DFT results

At the r2SCAN level, SrCmIO<sub>6</sub> (P-31c, No. 163) shows a formation enthalpy of -1.96 eV/atom.
At the r2SCAN level, LiY<sub>3</sub>Rh<sub>2</sub> (P-3m1, No. 164) shows a reflectance at a wavelength of 450 nm of 37 %, a reflectance at a wavelength of 550 nm of 45 %, a reflectance at a wavelength of 633 nm of 54 % and a reflectance at a wavelength of 650 nm of 54 %.
According to r2SCAN, ThFe<sub>4</sub>Al<sub>8</sub> (I4/mmm, No. 139) has a product of resistivity and electron mean free path along the least favourable axis of 26.2 ×10⁻¹⁶ Ω m².
According to r2SCAN+rVV10, Y5BiTe4 (Immm) has an average Bader charge of Y of 1.64 e, an average Bader charge of Bi of -1.80 e and an average Bader charge of Te of -1.61 e.
At the r2SCAN level, Rh<sub>14</sub>CuZn (P4/mmm, No. 123) shows an interband part of Im ε(ω) at a photon energy of 3 eV of 16 and an interband part of Im ε(ω) at a photon energy of 5 eV of 4.3.
At the r2SCAN level, RbPdCr<sub>2</sub>O<sub>8</sub> (P-3, No. 147) shows an electron density-of-states effective mass of 6.7 m_e, an effective DOS N<sub>c</sub> (T = 300 K) of 4.3e+20 cm^-3, an energy distance to the next-lowest conduction band with the same spin orientation of 0.15 eV, a hole mass of 5.5 m_e, a hole density-of-states effective mass of 7.4 m_e and an effective DOS N<sub>v</sub> (T = 300 K) of 5e+20 cm^-3.
At the r2SCAN+U shifted to the HSE06 gap level, RaCo2F6 (P-31m) shows a refractive index in the long-wavelength limit of 1.50, a high-frequency dielectric constant of 2.24, a n(589 nm) of 1.51, a birefringence in the long-wavelength limit of 0.006, a birefringence at 589 nm of 0.007 and a constringence of 76.
At the r2SCAN level, Sc<sub>4</sub>TiAu<sub>5</sub> (P4/mmm, No. 123) shows a formation enthalpy of -0.76 eV/atom.
At the r2SCAN level, Mo<sub>5</sub>Cr (Cmmm, No. 65) shows a real part of the dielectric constant at a wavelength of 633 nm of 2.2 and an Im(ε) at 633 nm of 31.
At the r2SCAN level, InGa<sub>2</sub>Sn<sub>4</sub> (Cmmm, No. 65) shows a stiffness matrix element C<sub>11</sub> of 82.8 GPa, a stiffness matrix element C<sub>12</sub> of 26.5 GPa, a stiffness matrix element C<sub>13</sub> of 27.8 GPa, a stiffness matrix element C<sub>22</sub> of 58.7 GPa, a stiffness matrix element C<sub>23</sub> of 52.5 GPa and a stiffness matrix element C<sub>33</sub> of 80.0 GPa.
According to r2SCAN + SOC, PbPa<sub>2</sub>O<sub>7</sub> (R-3m, No. 166) has a spin-splitting energy ΔE (VB) of 0.00 meV, a linear spin-splitting coefficient for holes of 0.00 eV Å, a SOC-induced conduction-band spin splitting of 0.00 meV and a spin-splitting parameter α of the conduction band of 0.00 eV Å.
At the r2SCAN level, La<sub>2</sub>MgZn<sub>3</sub> (P-3m1, No. 164) shows a 5d orbital population per La atom (occupied states) of 3.1, a DOS-weighted average of E − E<sub>F</sub> over occupied La 5d states of -1.73 eV, a 4f orbital population per La atom (occupied states) of 0.2, a DOS-weighted average of E − E<sub>F</sub> over occupied La 4f states of -1.01 eV, a 3d orbital population per Zn atom (occupied states) of 9.9 and a DOS-weighted average of E − E<sub>F</sub> over occupied Zn 3d states of -7.27 eV.
At the r2SCAN+rVV10 level, La<sub>3</sub>Bi<sub>2</sub>Sb (Immm, No. 71) shows an unscreened plasma frequency of 1.00 eV, an rms band velocity at the Fermi level of 4.17 ×10⁵ m/s, a resistivity–mean free path product (ρλ) of 212 ×10⁻¹⁶ Ω m², a lowest free-carrier plasma energy of 0.99 eV, a highest plasma frequency ω<sub>p</sub> in any direction of 1.01 eV and a ρλ along the most favorable axis of 209 ×10⁻¹⁶ Ω m².
According to r2SCAN, Mg<sub>2</sub>FeRh<sub>4</sub>Ge (P4/mmm, No. 123) has a compression modulus of 179 GPa.
Experiment gives AuSb2 (Pa-3) a formation enthalpy of -19.5 kJ/mol (298 K). At the r2SCAN+rVV10 level, gold diantimonide (P-3m1, No. 164) shows a formation enthalpy of -0.02 eV/atom.
According to r2SCAN+rVV10, Cs<sub>2</sub>MnRhS<sub>4</sub> (C2/c, No. 15) has an effective mass of electrons at an angle of 5° to [10−1] of 2.1 m_e, an effective mass of electrons at an angle of 11° to [101] of 2.5 m_e and a conduction-band effective mass along b of 3.2 m_e.
At the r2SCAN+rVV10 level, C4H7LiO6 (P21/c) shows an electron density-of-states effective mass of 7.6 m_e, an effective DOS N<sub>c</sub> (T = 300 K) of 5.3e+20 cm^-3, a ΔE to next CB of 0.00 eV, a hole mass of 44 m_e, a hole density-of-states effective mass of 21 m_e and an effective DOS N<sub>v</sub> (T = 300 K) of 2.4e+21 cm^-3.
At the r2SCAN level, SrYSi3 (Cmcm) shows a nearest-neighbour Si–Si distance of 2.31 angstrom, a closest Y–Si contact distance of 3.05 angstrom and a closest Sr–Si contact distance of 3.09 angstrom.
At the r2SCAN level, Li<sub>2</sub>PtP (R3m, No. 160) shows a product of resistivity and electron mean free path along the least favourable axis of 152 ×10⁻¹⁶ Ω m².
According to r2SCAN, SmOsSi<sub>3</sub> (I4mm, No. 107) has a compression modulus of 132 GPa.
At the r2SCAN level, Au<sub>2</sub>GeBi (R-3m, No. 166) shows a partial DOS of Au 5d states at E<sub>F</sub> per eV and Au atom of 0.10, a partial DOS of Ge 4s states at E<sub>F</sub> per eV and Ge atom of 0.048, a partial DOS of Ge 4p states at E<sub>F</sub> per eV and Ge atom of 0.59, a partial DOS of Bi 6s states at E<sub>F</sub> per eV and Bi atom of 0.016 and a partial DOS of Bi 6p states at E<sub>F</sub> per eV and Bi atom of 0.58.
According to r2SCAN+rVV10, C<sub>14</sub>H<sub>10</sub>MnN<sub>6</sub>Ni (C2/m, No. 12) has an average Bader charge of Mn of 1.59 e, an average Bader charge of Ni of 0.76 e, an average Bader charge of C of 0.39 e, an average Bader charge of N of -1.43 e and an average Bader charge of H of 0.08 e.
At the r2SCAN level, Fe2Ni9Ir (P4/mmm) shows a magnetic moment per atom of 1.17 Bohr magnetons per atom.
At the r2SCAN level, Pd<sub>3</sub>Se<sub>4</sub> (Fd-3m, No. 227) shows an optical absorption per unit volume of a small spherical particle in water between 400 and 700 nm of 19 μm²/μm³ and an optical absorption per unit volume of a small spherical particle in water between 700 and 1350 nm of 4.6 μm²/μm³.